CoNi2, (0001)-oriented film, approximately 12 Å thick, {111} in cubic notation / BLYP / D(E) averaged from about 0.2 eV below to about 0.2 eV above EF: 1.307 states/eV per atom / spin polarization ratio near the Fermi energy: -76.28 % / largest single-site spin moment (m_max): 1.699 μB
BaZn2Al (space group R-3m), (11-20) surface, 8.8 Å film / PBEsol / D(E) averaged from about 0.2 eV below to about 0.2 eV above EF: 0.709 states/eV per atom
Sc3IrRh2Sn3 (space group P-62m), (10-10) surface, 6.4 Å film / PBEsol / D(E) averaged from about 0.2 eV below to about 0.2 eV above EF: 0.780 states/eV per atom
WOF3 (space group Cmcm) / HSEsol / D(E) averaged from about 0.2 eV below to about 0.2 eV above EF: 0.481 states/eV per atom
La, (0001) film, about 15 Å thick, with Ce for the outermost La / LDA / D(E) averaged from about 0.2 eV below to about 0.2 eV above EF: 4.006 states/eV per atom / spin polarization ratio near the Fermi energy: 37.25 % / largest single-site spin moment (m_max): 0.751 μB
Ti2RuCoSi2 (space group Pmn21), (100) facet, slab thickness = 5.7 Å / BEEF-vdW / D(E) averaged from about 0.2 eV below to about 0.2 eV above EF: 0.530 states/eV per atom
Au9Sn (space group C2/m), (010) facet, slab thickness = 6.2 Å / HSE06 / D(E) averaged from about 0.2 eV below to about 0.2 eV above EF: 0.265 states/eV per atom
AgIn3 (space group P-6m2) / r2SCAN+D3(BJ) / D(E) averaged from about 0.2 eV below to about 0.2 eV above EF: 0.416 states/eV per atom / Fermi-surface average of vF: 10.89 10⁵ m/s
CoAuIn (space group P3m1), (11-20) surface, 8.9 Å film / r2SCAN / D(E) averaged from about 0.2 eV below to about 0.2 eV above EF: 0.444 states/eV per atom / spin polarization ratio near the Fermi energy: -28.27 % / largest single-site spin moment (m_max): 1.886 μB
Co2Pt2NiAl, (010) film, about 7 Å thick (on the ordered crystal's own axes), with Cu for the outermost Al / r2SCAN / D(E) averaged from about 0.2 eV below to about 0.2 eV above EF: 0.728 states/eV per atom / spin polarization ratio near the Fermi energy: -56.78 % / largest single-site spin moment (m_max): 2.143 μB
UCuGa (space group P63/mmc) / r2SCAN / D(E) averaged from about 0.2 eV below to about 0.2 eV above EF: 0.850 states/eV per atom / spin polarization ratio near the Fermi energy: 48.26 % / largest single-site spin moment (m_max): 2.301 μB
BaMgAu (space group P4/nmm), (101) surface, 7.9 Å film / HSE06 / D(E) averaged from about 0.2 eV below to about 0.2 eV above EF: 0.586 states/eV per atom
MgPtPd4 (space group Cmmm) / r2SCAN+SOC / D(E) averaged from about 0.2 eV below to about 0.2 eV above EF: 0.955 states/eV per atom
BaPt2Ga2, (100) film, about 9 Å thick, with Al for the outermost Ga / HSE06 / D(E) averaged from about 0.2 eV below to about 0.2 eV above EF: 0.394 states/eV per atom
CsCuAs (space group C2/m) / r2SCAN+SOC / D(E) averaged from about 0.2 eV below to about 0.2 eV above EF: 0.624 states/eV per atom
Zr2Sn, (100)-oriented film, about 8 Å thick, with aluminum in place of the outermost tin / WC / D(E) averaged from about 0.2 eV below to about 0.2 eV above EF: 1.363 states/eV per atom
MgGa2 (space group P63/mmc), (0001) facet, slab thickness = 6.8 Å / optB88-vdW (remark: doubtful: the cells may differ in a second way, such as a distortion that only some of them made, so their differences needn't come from the stated change) / D(E) averaged from about 0.2 eV below to about 0.2 eV above EF: 0.370 states/eV per atom
Zr2InN, (11-20)-oriented film, thickness t ≈ 10 Å (ordered-cell indices), Bi substitution at the outermost In sites / SG4 / D(E) averaged from about 0.2 eV below to about 0.2 eV above EF: 0.498 states/eV per atom
MgNi2Cu3 (space group R-3m), (0001) surface, 6.3 Å film / HSE06 (remark: doubtful) / D(E) averaged from about 0.2 eV below to about 0.2 eV above EF: 0.394 states/eV per atom
Hf3V2S10 (space group C2/m), sheet, 1 layer / rVV10 / D(E) averaged from about 0.2 eV below to about 0.2 eV above EF: 0.373 states/eV per atom / spin polarization ratio near the Fermi energy: 90.89 % / largest single-site spin moment (m_max): 0.968 μB
HfAuAg (space group P4/nmm), (100) facet, slab thickness = 10.3 Å / r2SCAN (remark: doubtful) / D(E) averaged from about 0.2 eV below to about 0.2 eV above EF: 0.476 states/eV per atom
Mg2PdAl (space group P63/mmc), (0001) facet, slab thickness = 8.6 Å / PBEsol / D(E) averaged from about 0.2 eV below to about 0.2 eV above EF: 0.324 states/eV per atom
Zr4SiC2P (space group P-6m2), (11-20) surface, 8.4 Å film / HSE06 / D(E) averaged from about 0.2 eV below to about 0.2 eV above EF: 0.242 states/eV per atom
CuZn8 (space group I4/mmm), (110) facet, slab thickness = 11.4 Å / PBEsol (remark: doubtful) / D(E) averaged from about 0.2 eV below to about 0.2 eV above EF: 0.339 states/eV per atom